Calculated properties

We ran rev-vdW-DF2//r²SCAN+rVV10 on NF₃ adsorbed on Ge(100)-(2×1) with one OH and one H per dimer, all OH on the same side of the row (associative (non-dissociative) adsorption at 0.78 nm⁻²) (remark: not checked against measurements; at best metastable, as a reacted form is lower in r2SCAN+rVV10) and found that its energy of adsorption, negative when adsorption is favorable is -0.18 eV.
We ran DFT-r2SCAN on a complex of a Ta atom occupying a Zr lattice site and a N atom occupying an O lattice site in baddeleyite (ZrO₂) (charge 0, on the O site with 4 Zr at 2.15 to 2.27 Å, atom: Ta with 1 N at 1.98 Å and 6 O at 1.98 to 2.23 Å, part of the defect) and found that its ground-state Bader charge of Ta is 2.85 e.
When an O atom (bonded to 3 Ga; 2.80 Å from the defect) at an O vacancy (charge 0; the missing O was bonded to 1 In and 2 Ga; nearest metals Ga at 1.4 Å, In at 2.0 Å, Ga at 2.7 Å, Ga at 2.9 Å and Ga at 3.3 Å) in a-In-Ga-O (cation ratio In:Ga = 1:5) is calculated with DFT-r2SCAN (remark: not checked against measurements; a learned potential made the glass; with the core hole its sign may differ), the initial-state O 1s core-level shift (CLS) from the mean O binding energy in the defect-free film is 0.75 eV and the ΔE_B(O 1s, initial state) with respect to the same site in the defect-free cell is 0.08 eV.
When an Ir atom occupying an Al lattice site in α-Al₂O₃ (charge -1, spin 1/2, about C1 symmetry, nucleus: Ir with 6 O at 2.04 to 2.27 Å, part of the defect and with the most spin) is calculated with PBEsol on HSE06 geometries (remark: transition-metal guests' couplings missed their lab check; much of the isotropic part may be the PAW potential's error; the PAW potential made test molecules' isotropic parts too large; the orbital term is left out, and may be large; the isotropic part lacks core polarization), the isotropic ¹⁹³Ir hyperfine coupling a is 29.7 MHz.
We ran HSE06 (relaxed in HSE06) + transition-state theory with r²SCAN prefactors on oxygen vacancy in amorphous indium–gallium–zinc oxide (In:Ga:Zn atomic ratio 2:1:2) (161-atom cell, configuration 1) (remark: a learned potential made the glass; not checked against measurements; corrected for the glass's own relaxation) and found that its log10 of the defect diffusion coefficient in cm²/s for charge state +2 at 100 °C is -20.7, its log10 of the defect diffusion coefficient in cm²/s for charge state +2 at 200 °C is -16.2 and its log10 of the defect diffusion coefficient in cm²/s for charge state +2 at 300 °C is -13.4.
When the band of the antisymmetric C-H stretch of CH3 bonded to Si (4 modes per cell) at the reacting site after the step O-H* + SiMe3(OEt) → O-SiMe2(OEt)* + CH4 on amorphous SiO₂ surface carrying 4.1 × 10¹⁴ OH/cm² (simulation cell of 1.5 nm²) is calculated with rev-vdW-DF2 (remark: not checked against measurements; one small patch, and a learned potential made the glass; the product may have lower forms), the out-of-plane IR intensity per cell is 4.6 km/mol.
We ran HISS on a Ga vacancy near the GaN(0001)/HfO₂ interface (GaN (0001) Ga-face against HfO₂, interface 1, 6.1 Å into GaN, site bonded to 4 N) (remark: one site in one model; not converged with the cell's size; an unsure charge correction; the same calculation in HSE06 missed its lab check) and found that its spacing of the (q/q−1) and (q+1/q) charge transition levels, U_eff = ε(q/q−1) − ε(q+1/q), at q = -1 is 0.14 eV and its spacing of the (q/q−1) and (q+1/q) charge transition levels, U_eff = ε(q/q−1) − ε(q+1/q), at q = -2 is 0.18 eV.
We ran r²SCAN+rVV10 on InP (110) surface, bare before adsorption, with 4.1 × 10¹⁴ O atoms/cm² adsorbed (cell area 1.47 nm²) (remark: a rebuilt layer, which a real surface needn't reach) and found that its number of cleaved back bonds in the supercell is 7.
When one impact of a neutral 25 eV H atom on bare (110) face of W (projectile launched perpendicular to the surface, aimed to miss top-layer tungsten by 0.87 Å and tungsten 2.1 Å deep by 0.84 Å, 0 K substrate, depths taken from the highest host atom, negative above it) is calculated with r²SCAN molecular dynamics (remark: one trajectory, not a mean; leaves out the loss to the electrons, which may be larger), the depth z of the projectile 55.2 fs into the simulation is -2.63 Å.
We ran r²SCAN+rVV10 on one N₂ molecule on free-standing trigonal-prismatic (1H) monolayer MoS₂ with a vacancy cluster of one Mo and all six surrounding S (chemisorbed) (remark: one such state, which may not be the lowest) and found that its distance between the center of mass and the sheet midplane is 0.00 Å, its in-plane radial distance r of the center of mass from the defect center is 1.01 Å, its tilt angle of the molecular axis from the sheet normal is 90 °, its Bader charge of the molecule is -1.24 e, its minimum distance between N of the molecule and Mo of the sheet is 2.02 Å and its N–N bond length of the molecule is 1.247 Å.
We ran RPBE//rev-vdW-DF2 on SiH₃ on the Si-terminated tetragonal MoSi₂(112) surface at an initial I coverage of 6.5 atoms/nm² (A = 1.24 nm²) (remark: the same calculation in rev-vdW-DF2 missed its lab check on clean surfaces; the surface itself rearranges; the layer has a lower arrangement that the search missed) and found that its formation energy relative to SiH₄(g) and H₂(g) is 0.92 eV and its weakening of adsorption relative to the clean surface (positive if weaker) is 1.44 eV.
We ran PBE0-D3(BJ)//ωB97X-D3(BJ) on the gas-phase silylation reaction Pt(CH₃)₂(cod) + SiHCl₃ ⟶ Pt(SiCl₃)(CH₃)(cod) + CH₄ (cod: 1,5-cyclooctadiene) (remark: not checked against measurements) and found that its singlet TS enthalpy at 298 K with respect to the isolated reactants (step 1 of 2) is 48.6 kJ mol⁻¹.
We ran r²SCAN with half a core hole on an O atom (neighbours Zn at 1.96 Å (which has 4 O), In at 2.07 Å (5 O), In at 2.16 Å (5 O), In at 2.37 Å (6 O)) in amorphous In-Ga-Zn oxide (In:Ga:Zn = 2:1:3) (defect-free, quenched sample 6, 1 eV broadening, energy scale calibrated to ZnO's measured peak) (remark: not checked against measurements; a learned potential made the glass) and found that its X-ray absorption cross-section σ at O K-edge peak 1 of 3 is 0.89 Mb, its O K-edge XAS peak cross-section (peak 2 of 3) is 0.81 Mb and its O K-edge XAS peak height (absolute cross section, 3rd of 3 peaks) is 0.97 Mb.
We ran RPBE on rescaled rev-vdW-DF2 geometries on F absorbed interstitially just under the Si-terminated PtSi(011) surface (lattice setting b < a < c, 1.3 × 10¹⁴ F atoms/cm², most stable site at depth ≤ 2.37 Å) (remark: the same calculation in rev-vdW-DF2 missed its lab check on pure metals) and found that its absorption energy E_abs of F referenced to HF(g) − 1/2 H₂(g) (negative when exothermic) is 1.69 eV and its energy relative to the F adatom is 3.34 eV.
We ran DFT-r2SCAN on vacancy-mediated La diffusion in NiAl (Pm-3m) (occupying the Al lattice site, associated with a missing Al atom) (remark: this method missed its lab check) and found that its Q at fixed vacancy concentration is 1.28 eV.
When a Ni interstitial in cubic BP (defect charge +1, spin magnetic moment 1 μ_B) is calculated with DFT-r2SCAN (remark: sensitive to a small gap between the defect's levels), the on-site force constant of Ni along the softest direction is 7.0 eV/Å², the on-site IFC of Ni (intermediate axis) is 7.0 eV/Å² and the on-site force constant of Ni along the stiffest direction is 8.3 eV/Å².
We ran r²SCAN-D4//ωB97X-D3(BJ) on the gas-phase ligand exchange GeCl2(CH3)2 + Al(CH3)3 → GeCl(CH3)3 + Al(CH3)2Cl (remark: not checked against measurements) and found that its enthalpy of activation at 298 K (singlet pathway, from separated reactants) is 50.6 kJ mol⁻¹.
We ran RPBE//rev-vdW-DF2 on the reaction NiCp2* → Ni(cyclo[CCHCHCHCH])(Cp)* + H* on Ni/Si-terminated NiSi(111) precovered with 3.9 I per nm² (A = 1.54 nm²) (remark: the reactant is unbound in this method, so this means little) and found that its activation energy from the adsorbed reactant is 1.06 eV.
When the reaction Ru(cymene)(chd)* → Ru(cyclo[C(CH(CH2)(CH3))CHCHC(CH3)CHCH])(chd)* + H* on Ru(10-15) precovered with 11.8 H per nm² (1.69 nm² cell, chd: 1,3-cyclohexadiene, cymene: p-cymene) is calculated with rev-vdW-DF2 (remark: this method missed its lab check on clean surfaces' barriers; the barrier may be far too high, as the path may not begin at the reactant's lowest pose), the energy of the activated complex relative to the reactant in the gas phase is -2.39 eV and the change in transition-state energy from the clean surface, with both energies relative to the gas is 2.58 eV.
When AB-type thermal ALD of Rh on Rh(211) (A = Rh(EtCp)(COD), B = NH₃) (doses: 10 Pa for 2 s then 100 Pa for 10 s, with 5 s purges, cod: 1,5-cyclooctadiene) is calculated with a mean-field microkinetic model on rev-vdW-DF2 (worse than guessing on published processes) (remark: this model missed its lab check; every site acts as a step edge in the model; the precursor already loosens a ligand as it lands; the model has no sink for the precursor's carbon, so any that stays limits growth; no sign that the precursor is stable; rests on which adsorbates are assumed to crowd each other; the precursor may go on decomposing, so the real window may end far lower; the film may be impure), the highest temperature of the ALD window, scanned from 50 to 400 °C is 400 °C.
We ran r²SCAN with half a core hole on an O atom (of a hydroxyl; neighbours In at 2.15 Å (which has 5 O), In at 2.23 Å (5 O), In at 2.44 Å (6 O); H at 0.983 Å; 0.98 Å from the defect) at interstitial H (charge +1; as a hydroxyl; nearest metals In at 2.6 Å, In at 2.8 Å, In at 2.9 Å, In at 2.9 Å and In at 3.1 Å) in a-In-Zn-O (cation ratio In:Zn = 5:1) (remark: such values missed their lab check; a learned potential made the glass) and found that its shift in the O K-edge absorption threshold with respect to the same atom without the defect is 2.36 eV and its O K-edge absorption centroid shift relative to the same atom without the defect is 1.45 eV.
We ran PBEsol on HSE06 geometries on a complex of a Ta atom occupying a Hf lattice site and a La atom occupying a Hf lattice site in polar orthorhombic HfO₂ (Pca2₁) (charge -3, spin 1/2, about C1 symmetry, nucleus: O with 2 Hf at 2.03 to 2.09 Å and 1 Ta at 2.09 Å, 2.09 Å from the atom with the most spin) (remark: the electron may be partly the host's own) and found that its Fermi contact hyperfine coupling a_iso of ¹⁷O is -0.84 MHz, its axial component of the ¹⁷O hyperfine tensor, (A∥ − A_iso)/2 is -3.80 MHz, its ¹⁷O nuclear quadrupole coupling e²Qq/h is 2.26 MHz and its spin density integrated over the atom's Voronoi cell is 0.040 electrons.
We ran DD-r²SCAN on a complex of an Al atom occupying a Si lattice site and an Al atom occupying a Si lattice site in 4H-SiC (P6₃mc) (most favourable atomic arrangement for each defect charge) (remark: the pair may not be bound; its two charges lie on unlike sites or axes; not checked against measurements) and found that its (2-/-) charge transition level above the VBM is 1.02 eV, its pressure coefficient of ε(-1/-2) − E_V is 3 meV/GPa and its pressure derivative of the (-1/-2) level depth below the conduction-band minimum is 0 meV/GPa.
When a Ti atom occupying a Hf lattice site in hafnon (HfSiO₄) (charge +1, spin 1/2, about C1 symmetry, nucleus: O with 1 Si at 1.67 Å and 1 Hf at 2.13 Å, with the most spin) is calculated with DD-PBE0 on HSE06 geometries, the Fermi contact hyperfine coupling a_iso of ¹⁷O is -52.3 MHz, the axial component of the ¹⁷O hyperfine tensor, (A∥ − A_iso)/2 is -108 MHz, the ¹⁷O nuclear quadrupole coupling e²Qq/h is -11.8 MHz and the spin density integrated over the atom's Voronoi cell is 0.684 electrons.
When an F atom (in F4W; bonded to W) of the adsorbed product of the step O-H* + O-WF5* → (O)2WF4* + HF (earlier: WF6 binds at O-H and loses F as HF) on non-crystalline InGaZnO₄ carrying 6.9 OH per nm² of surface (adsorbed at a surface density of 0.86 × 10¹⁴ per cm²) is calculated with r²SCAN ΔSCF on r²SCAN+rVV10 geometries (remark: not checked against measurements; one small patch, and a learned potential made the glass; the surface is metastable, as it has a lower form; the product may have lower forms; less sure, as electrons probably drifted into a level that the hole pulls down), the E_B(F 1s) − E_B(F 1s, F bonded to W in WF₆ gas) is -2.82 eV and the final-state component ΔE_final of the F 1s shift from F bonded to W in WF₆ gas is -1.20 eV.
When the reaction Si-Si + CH3OH → Si-OCH3 + H-Si of one molecule with one Si-Si bond in Si₄₀C₄₄H₆₀ model of a-SiC:H at 42 at% H (lowest of all such bonds tested) is calculated with r²SCAN+rVV10 (remark: barely checked against measurements; the glass is a bond-switching model; probably about 0.2 eV too low, to judge by coupled cluster on molecules), the transition state energy E_TS (referenced to the free gas and pristine glass) is 1.19 eV.
We ran r²SCAN ΔSCF on r²SCAN+rVV10 geometries on an N atom (in C2H6N; bonded to 2 C, and to Ti of the surface) of the adsorbed product of the step Hf(NMe2)3* → Hf(NMe2)2* + NMe2* (earlier: Hf(NMe2)4 dissociates at its bond to NMe2) on bare, unpassivated (100) TiN (adsorbed at a surface density of 0.86 × 10¹⁴ per cm²) (remark: its lab check passed, but had no case like this; the program warned about the relaxation's electronic state; the product may have lower forms) and found that its N 1s core-level binding energy (CLBE, Fermi-level reference, aligned to one measured peak) is 397.82 eV, its XPS chemical shift of N 1s from the substrate component is 0.60 eV, its initial-state N 1s chemical shift referenced to the substrate signal is -0.33 eV and its final-state (screening) contribution to the N 1s binding energy shift from the substrate line is 0.93 eV.
When substitutional N at the O site with added H near the interface between amorphous Al₂O₃ and bixbyite In₂O₃(001) (in bixbyite In₂O₃, 7.2 Å from interface 1) is calculated with DFT-r2SCAN (remark: one site in one model; a lower electronic state wasn't relaxed; the defect moves or rebonds away from this site; an unsure charge correction; the passivant doesn't stay bonded at the defect; includes a wider rearrangement of the stack; its depth differs with its charge; not checked against measurements), the H binding energy at fixed charge state q = +5 (free-atom reference, positive = bound) is 4.05 eV and the H binding energy (relative to the isolated atom, positive means bound) with the electron chemical potential at the VBM of In₂O₃ (bixbyite) is 4.05 eV.
When the aqueous cleavage of the Si-O bond of SiF3-OGa(OH)2(H2O) (a cluster model of a silicate of Ga) by OH⁻ (3 further explicit waters, etchant at 1 mol/L, associative path) is calculated with PBE0-D3(BJ)/SMD//B3LYP-D4 (remark: this method missed its lab check; includes the metal's uptake of water; the metal may hold too few waters; forms with a further bridge, which can be much lower, were left out), the Gibbs free energy of the reactant complex relative to the separated reactants at 25 °C is -66.4 kJ mol⁻¹, the G(TS1) − G(separated reactants) for Si–O formation at 25 °C is -48.4 kJ mol⁻¹, the relative free energy ΔG of the adduct IM1 at 25 °C (separated reactants taken as zero) is -55.4 kJ mol⁻¹, the G(TS2) − G(separated reactants) for H transfer at 25 °C is -53.4 kJ mol⁻¹, the Gibbs energy ΔG of the 2nd intermediate (addition complex) relative to the infinitely separated reactants at 25 °C is -68.4 kJ mol⁻¹ and the free energy of the H-transfer transition state TS3 relative to the isolated reactants at 25 °C is -67.4 kJ mol⁻¹.
We ran DFT-PBEsol on the band of the bend of CH bonded to two C (mixed with the C-C stretch of CH bonded to two C; bend of CH bonded to two C and Si; the 4th highest in wavenumber of 7 such; one mode per cell) at the reacting site after the step Si-H* + CoCp2 → Si-C5H5* + CoH(C5H5) on H-saturated Si(100)-2×1 (two H per dimer, one on each Si) (simulation cell of 1.2 nm²) (remark: not checked against measurements; the product may have lower forms) and found that its out-of-plane IR intensity per cell is 5.1 km/mol.
We ran DFT-r2SCAN on a freestanding 0.92 nm thick membrane with (100) surface orientation, made of Mo₃Si (Pm-3n) (7 atomic layers thick, two Mo/Si-terminated surfaces, T = 300 K, current parallel to the more resistive in-plane <100> axis) (remark: not checked against measurements) and found that its conductance per unit width in the ballistic limit is 8.51 G₀/nm, its G_ballistic/A is 0.719 ×10¹⁵ S/m², its ratio of ballistic conductance per cross-sectional area to that of the bulk is 0.871 and its conductivity relative to bulk at the same constant relaxation time is 0.581.
When SiHCH₃* → SiCH₃* + H* on the Si-terminated Mo₅Si₃(110) surface is calculated with rev-vdW-DF2, the transition-state Si–H bond length for the bond being broken is 1.89 Å, the magnitude of the TS imaginary frequency with the slab atoms held fixed is 181 cm^-1, the net atomic Bader charges summed over the adsorbate in the transition state is -0.10 e and the ZPVE correction to the forward barrier height is -0.06 eV.